We ran DFT-r2SCAN on a neutral Zn_i center in Zn6SSe2Te3 (P3m1, #156) (36-atom simulation cell) and found that its maximum atomic displacement in the host lattice is 1.057 Å.

When a (11-20)-oriented surface of Pb2MgS2Se (P3m1, #156) (10.1 Å thick film) is calculated with DFT-r2SCAN, the computed E_gap is 1.17 eV.

When the (100) surface of D023 ZrAl3 (I4/mmm) (6.0 Å film) is calculated with EAM (force field), the surface energy is 1.03 J m⁻².

When LaSeO3F (P21/m, #11) is calculated with DFT-r2SCAN, the V/N is 19.5 Å³ per atom.

When hexagonal HfB2 is calculated with DFT-PBEsol, the DOS within ~0.4 eV of EF is 0.097 states/eV per atom.

We ran DFT-PBEsol on GaAl3Mg10Ca2 (C2, #5) and found that its D_calc is 2.112 g cm⁻³, its average nearest-neighbor distance is 2.854 Å, its unit cell dimension a is 9.493 Å, its cell length b is 10.74 Å, its unit-cell parameter c is 8.072 Å and its angle between the a and c axes of the conventional cell is 115.1 degrees.

When a neutral La vacancy (next to 2 As and 4 Se) in La8As3Se5 (R-3m) (32-atom cell) is calculated with OFR2, the DOS within ~0.4 eV of EF is 0.433 states/eV per atom.

We ran DFT-PBEsol on a (0 1 0)-oriented surface of SnHfSe2Te2 (C2/m, #12) (7.7 Å thick film) and found that its average nearest-neighbor distance is 2.645 Å, its film thickness t from the outermost nuclear positions is 7.881 Å and its shortest nearest-neighbor distance is 2.477 Å.

When Zr3Ni2Ge4 (C2/m, #12) is calculated with PET-OMat-S (machine-learned potential) (remark: without LO-TO splitting), the highest optical phonon frequency at Γ is 296 1/cm.

We ran DFT-r2SCAN on a (1 1 0)-oriented surface of Ru4VSc3 (P4/mmm, #123) (4.4 Å thick film) and found that its E_vac − EF is 3.16 eV.

We ran DFT (LDA) on Pd5Mg (R32, #155) and found that its DOS within ~0.4 eV of EF is 1.289 states/eV per atom.

When a Cr_Mn center in MnSr2S2F2 (P-4m2, #115) (1 out of 4) is calculated with DFT-PBEsol, the ΔE_sub is 0.85 eV.

When the (100) surface of CrCoPt2 (I4/mmm) (3.7 Å film) is calculated with PBEsol+SOC (remark: not the ground state; doubtful: it includes the strain energy of another functional's geometry), the surface energy is 2.64 J m⁻².

We ran SevenNet-l3i5 (machine-learned potential) on AgCd2GaO4 (I-42m) and found that its V/N is 15.6 Å³ per atom.

When a neutral v_Se center (site 2 of 4) in ordered In0.5Ga0.5Se (P3m1, #156) (32-atom simulation cell) is calculated with r2SCAN+D3(BJ), the mean outward relaxation of the nearest neighbours around the defect is -0.251 Å and the maximum atomic displacement in the host lattice is 0.261 Å.

When Ba2V3O9 (P21) is calculated with HISS, the computed E_gap (HOMO-LUMO) is 4.136 eV and the largest local spin magnetic moment μ_spin is 0.801 μ_B.